Simulation summary

formula	space group	system	theory	density of states N(E) averaged over approximately E$_{F}$ ± 0.4 eV [states/eV per atom]
PtNi$_{3}$Si$_{2}$	P4mm	Al at the Si position (next to 5 Ni and 4 Pt), 1 of 8 replaced	OFR2	0.226
Y$_{4}$RuIr$_{2}$	R$\bar{3}$m	neutral Ir self-interstitial, 28-atom simulation cell	r²SCAN+SOC	0.459